DFT results

Mg₂PbPBr₃ in P4/mmm was studied in PBE+D3, where its DOS within ~0.2 eV of EF equals 0.127 states/eV per atom.
Within TPSS, RuIr in P-6m2 is found to have a DOS within ~0.2 eV of EF of 0.961 states/eV per atom and an average vF of 5.121 10⁵ m/s.
Within r2SCAN, CuZr in Pm-3m (+2% (111) biaxial strain) (remark: doubtful: the average over energy may be far from the value at the Fermi level itself, and can even change the other way) is found to have a DOS within ~0.2 eV of EF of 1.400 states/eV per atom.
CsCl-type TiFe (+3.6% (001) biaxial strain, out-of-plane dimension fixed) was studied in PBEsol (remark: doubtful), where its DOS within ~0.2 eV of EF equals 0.332 states/eV per atom.